Simulation summary

1. ordered Sn0.5Si0.5C (P3m1): GGA-PBE volume 13.4 Å³ per atom